Computed values

Crystal, Space group, System, Theory, Remark, Result
(110)-oriented lithium metasilicate surface, Cmc2_1, 4.7-Å-thick slab, PBE0@PBE, -, ionization potential 7.3 eV
Ni8In2P, P4/mmm, "Se substituting for P, 1 in 4", AM05, doubtful: it includes the strain energy of another functional's geometry, substitution energy 1.7 eV
GeSc2Te4, I-4m2, -, HSE, -, calculated smallest direct gap 0.852 eV
Ti6GaSi, P-6m2, "neutral Ti vacancy (site 1 of 2), 24-atom cell, from the pure elements", MACE-MPA-0 (machine-learned potential), -, formation energy 1.6 eV
Ga3In5Se8, P3m1, "Al incorporated on the In sublattice (Al_In) (site 5 of 5), sublattice concentration 1/15", DFT-LDA, -, calculated widest gap near the Fermi level 0.301 eV; calculated gap between filled and empty levels 0.301 eV
AlGaNP, Pmc2_1, -, HSE, -, volume 15 Å³/atom
(100)-oriented GaAu2BaSi surface, P4/nmm, 4.5-Å-thick slab, HSE, doubtful, density of states within about 0.2 eV of the Fermi level 0.298 states/eV per atom
Al3Pd4Zr, R-3m, "Hf incorporated on the Zr sublattice (Hf_Zr), sublattice concentration 1/4", TM, -, density of states within about 0.4 eV of the Fermi level 0.516 states/eV per atom
Ga8P2As3Sb3, Pm, "Sn incorporated on the Ga sublattice (Sn_Ga) (site 1 of 8), sublattice concentration 1/16", r²SCAN, -, substitution energy 1.3 eV
NbTe5, Cmcm, "neutral Nb self-interstitial (Nb_i), 36-atom simulation cell", r²SCAN+D3(BJ), -, largest shift of a host atom 1.146 Å
(100)-oriented RhY3 surface, Pnma, 3.5-Å-thick slab, r²SCAN, -, mean distance to the nearest neighbour 2.634 Å; distance between the film's outermost nuclei 3.257 Å; shortest distance between two atoms 2.478 Å
(100)-oriented NiRh2Ta surface, I4/mmm, 3.9-Å-thick slab, GGA-PBEsol, -, density of states within about 0.2 eV of the Fermi level 0.887 states/eV per atom
PtAuGa2, -, "(110) film, about 9 Å thick (on the ordered crystal's own axes), with In for the outermost Ga", MS1, -, work function 4.0 eV
Al3RhLa3Ge2, P31m, "neutral Ge-on-Al antisite (Ge_Al), 27-atom simulation cell", r²SCAN, -, density of states within about 0.4 eV of the Fermi level 0.413 states/eV per atom
(100)-oriented Co5Ta surface, Cmmm, 5.3-Å-thick slab, GGA-PBEsol, -, work function 4.7 eV
(110)-oriented Al2Pt3Nb surface, P4/mmm, 8.0-Å-thick slab, HSE, -, calculated band gap 0.0 eV